compound & symmetry & system & method & plasma frequency ωp of the free electrons [eV] \\
\hline
MgNd2 & #63 & - & r2SCAN, from the optical spectrum & 2.67 \\
Ti3Nb2B6 & Cmmm & - & r2SCAN, from the optical spectrum & 4.21 \\
Co2HfPa & #139 & - & r2SCAN, from the optical spectrum & 3.02 \\
CaNiGe2 & Cmcm & - & r2SCAN, from the optical spectrum & 4.90 \\
rocksalt TbTe & - & wavelength: 532, thickness: 10 & PBEsol, from the optical spectrum & 5.99 \\
C15 CaNi2 & - & - & r2SCAN, from the optical spectrum & 3.30 \\
Nd3NiTe & #11 & - & r2SCAN, from the optical spectrum & 2.05 \\
CuV2Te4 & C2/m & - & r2SCAN, from the optical spectrum & 2.68 \\
NOTi3 & #12 & - & r2SCAN, from the optical spectrum & 3.06 \\
GaNY3 & #221 & - & r2SCAN, from the optical spectrum & 3.25 \\
AlCoGa4 & #140 & - & r2SCAN, from the optical spectrum & 2.94 \\
MnZn5Zr6 & #123 & wavelength: 555, thickness: 200 & r2SCAN, from the optical spectrum & 2.29 \\
Au3Ba3Pd2 & #63 & wavelength: 633, thickness: 10 & PBEsol, from the optical spectrum & 2.47 \\
TmTaOs2 & P4/mmm & - & r2SCAN, from the optical spectrum & 3.70 \\
β-MoB & Cmcm & - & r2SCAN, from the optical spectrum & 6.85 \\
Ge3V5 & #140 & - & r2SCAN, from the optical spectrum & 1.31 \\